Calculated properties

Formula & Case & Functional & Remark & Result \\
\hline
α-cristobalite SiO$_{2}$(101) surface with 4.9 single silanol groups per nm² & C atom (in a molecule with no bond to the surface; bonded to 3 H and O) of intact adsorbed MeOH, coverage 0.61 per nm² & HSE06 ΔSCF on r²SCAN+rVV10 geometries & its lab check passed, but had no case like this & C 1s core-level binding energy (CLBE, from the surface's pre-adsorption vacuum level, aligned to one measured peak) 292.73 eV \\
OH/H-terminated Si(100)-(2×1) (one of each per dimer, all OH on the same side of the dimer row) & C atom (in a molecule with no bond to the surface; bonded to 3 H and Si; one of 3 alike) of intact adsorbed SiMe3(NMe2), coverage 0.85 per nm² & r²SCAN ΔSCF on r²SCAN+rVV10 geometries & its lab check passed, but had no case like this & C 1s core-level binding energy (CLBE, from the surface's pre-adsorption vacuum level, aligned to one measured peak) 289.15 eV \\
(0001)-oriented β-Si$_{3}$N$_{4}$ with surface concentrations of 6.0 × 10¹⁴ NH$_{2}$/cm² and 6.0 × 10¹⁴ NH/cm² & C atom (in C2H11AlHfN3; bonded to 3 H and Al; C-Al 2.00 Å) of the adsorbed product of the step Hf-N-H* + AlMe3 → Hf-N-AlMe2* + CH4 (earlier: HfCl4 binds at N-H and loses Cl as HCl, then NH3 replaces the grafted group's Cl with NH2, releasing HCl (three times)), coverage 0.67 per nm² & HSE06 ΔSCF on r²SCAN+rVV10 geometries & its lab check passed, but had no case like this; the product may have lower forms & C 1s core-level binding energy (CLBE, from the surface's pre-adsorption vacuum level, aligned to one measured peak) 287.08 eV \\
bare Ru(0001) & C atom (bonded to H and 2 C, and to Ru of the surface; one of 5 alike) of intact adsorbed benzaldehyde, coverage 0.99 per nm² & RPBE ΔSCF on r²SCAN+rVV10 geometries & its lab check passed, but had no case like this & C 1s BE (vs. E$_{F}$, one-point calibration to experiment) 284.32 eV \\
Al$_{2}$O$_{3}$(0001) (α phase, clean surface) & C atom (bonded to N and 2 C; C-N 1.35 Å, C-C 1.40 to 1.41 Å) of intact adsorbed benzotriazole, coverage 0.73 per nm² & HSE06 ΔSCF on r²SCAN+rVV10 geometries & its lab check passed, but had no case like this & C 1s core-level binding energy (CLBE, from the surface's pre-adsorption vacuum level, aligned to one measured peak) 291.41 eV \\
CoSi$_{2}$(111) without adsorbates, its outer trilayer consisting of one Co plane between two Si planes & C atom (bonded to 3 H and N; one of 8 alike) of intact adsorbed Zr(NMe2)4, coverage 0.91 per nm² & r²SCAN ΔSCF on r²SCAN+rVV10 geometries & its lab check passed, but had no case like this & C 1s BE (vs. E$_{F}$, one-point calibration to experiment) 285.42 eV \\
amorphous HfO2 with 6.7 F per nm² & C atom (bonded to H and 2 C; one of 3 alike) of intact adsorbed pyridine, coverage 0.84 per nm² & PBEsol ΔSCF on r²SCAN+rVV10 geometries & its lab check passed, but had no case like this; one small patch, and a learned potential made the glass; the surface is metastable, as it has a lower form & C 1s core-level binding energy (CLBE, from the surface's pre-adsorption vacuum level, aligned to one measured peak) 290.91 eV \\
bare TiN(100) & C atom (in C3H7Cl2Si; bonded to 3 H and C) of reacted Si(nPr)Cl3 (split into C3H7Cl2Si (on Ti) and Cl (on Ti)), coverage 0.86 per nm² & PBEsol ΔSCF on r²SCAN+rVV10 geometries & its lab check passed, but had no case like this; other products may be lower & C 1s BE (vs. E$_{F}$, one-point calibration to experiment) 285.19 eV \\
clean (110) surface of NiAl & C atom (bonded to 3 H and O; one of 4 alike) of intact adsorbed Ti(OMe)4, coverage 1.08 per nm² & PBEsol ΔSCF on r²SCAN+rVV10 geometries & its lab check passed, but had no case like this & C 1s BE (vs. E$_{F}$, one-point calibration to experiment) 286.28 eV \\
OH-terminated 4H-SiC(0001) (one OH per surface Si atom) & C atom (bonded to 3 H and O; one of 4 alike) of intact adsorbed Hf(OMe)4, coverage 1.02 per nm² & PBEsol ΔSCF on r²SCAN+rVV10 geometries & its lab check passed, but had no case like this; an idealized termination & C 1s core-level binding energy (CLBE, from the surface's pre-adsorption vacuum level, aligned to one measured peak) 290.53 eV; binding energy offset of the carbon 1s photoemission peak from the substrate's own peak 2.67 eV \\
bare (110)-oriented molybdenum surface & C atom (bonded to 3 H and Si; one of 3 alike) of intact adsorbed SiMe3(OMe), coverage 0.89 per nm² & PBEsol ΔSCF on r²SCAN+rVV10 geometries & its lab check passed, but had no case like this; the hole is probably overscreened in this small cell; a charge-transfer final state, so the main line may lie higher & C 1s BE (vs. E$_{F}$, one-point calibration to experiment) 285.32 eV \\
ZrO$_{2}$($\bar{1}$11) (monoclinic, hydroxylated, bridging OH at 4.5 nm⁻²) & C atom (bonded to 3 H and C) of intact adsorbed EtOH, coverage 0.75 per nm² & HSE06 ΔSCF on r²SCAN+rVV10 geometries & its lab check passed, but had no case like this; a bond of the surface opens & C 1s core-level binding energy (CLBE, from the surface's pre-adsorption vacuum level, aligned to one measured peak) 290.11 eV \\